First-principles data

Formula; Case; Functional; Remark; Result
4H-SiC/SiO₂ heterostructure formed on the polar faces; "interstitial H (charge -1; 1.7 Å into the amorphous SiO2 from the interface at the C face (000-1) of 4H-SiC; nearest its centre are H at 0.0 Å, Si at 1.5 Å and H at 2.3 Å) in a stack"; PBEsol on HSE06 geometries; "atoms' shifts narrowly missed their lab check; one small model of the interface; atoms move off their sites"; "defect-induced initial-state ΔEB(O 1s) for one atom at a distance of 2.6 Å from the defect center -1.16 eV; defect-induced initial-state ΔEB(C 1s) for one atom at a distance of 2.8 Å from the defect center -0.53 eV; defect-induced initial-state ΔEB(O 1s) for one atom at a distance of 2.9 Å from the defect center -0.29 eV; defect-induced initial-state ΔEB(Si 2p) for one atom at a distance of 3.0 Å from the defect center -0.66 eV; defect-induced initial-state ΔEB(C 1s) for one atom at a distance of 3.1 Å from the defect center -0.48 eV; defect-induced initial-state ΔEB(Si 2p) for one atom at a distance of 3.1 Å from the defect center -0.43 eV"
SiO₂/Si(001) stack (structure 2); "regular Si-Si bond with added H (charge -1; 1.6 Å into the Si from the interface; nearest its centre are Si at 1.0 Å, H at 1.2 Å and Si at 1.6 Å) in a stack"; PBEsol on HSE06 geometries; "atoms' shifts narrowly missed their lab check; one small model of the interface"; "defect-induced initial-state ΔEB(O 1s) for one atom at a distance of 3.1 Å from the defect center -0.38 eV; defect-induced initial-state ΔEB(Si 2p) for one atom at a distance of 3.2 Å from the defect center -0.43 eV; mean initial-state Si 2p core-level shift (CLS) in binding energy due to the defect for 2 atoms at 3.3 Å from its centre -0.38 eV; defect-induced initial-state ΔEB(Si 2p) for one atom at a distance of 3.4 Å from the defect center -0.40 eV; defect-induced initial-state ΔEB(Si 2p) for one atom at a distance of 3.8 Å from the defect center -0.56 eV; defect-induced initial-state ΔEB(O 1s) for one atom at a distance of 4.0 Å from the defect center -0.29 eV"
non-crystalline HfO₂ layer over a non-crystalline SiO₂ underlayer; "O vacancy (charge +2; 5.5 Å into the amorphous HfO2 from the interface; nearest its centre are O at 2.1 Å, Hf at 2.2 Å and Hf at 2.3 Å) in a stack"; PBEsol on HSE06 geometries; "atoms' shifts narrowly missed their lab check; one small model of the interface"; "defect-induced initial-state ΔEB(O 1s) for one atom at a distance of 2.6 Å from the defect center 0.50 eV; defect-induced initial-state ΔEB(O 1s) for one atom at a distance of 2.7 Å from the defect center 0.72 eV; mean initial-state O 1s core-level shift (CLS) in binding energy due to the defect for 2 atoms at 3.0 Å from its centre 0.24 eV; mean initial-state O 1s core-level shift (CLS) in binding energy due to the defect for 2 atoms at 3.1 Å from its centre 0.33 eV; initial-state O 1s BE shift due to the defect for the atom with the lower of 2 distinct values 3.6 Å from its center 0.16 eV; initial-state ΔBE(O 1s) due to the defect (single atom, higher ΔBE of 2 site types 3.6 Å from defect center) 0.48 eV"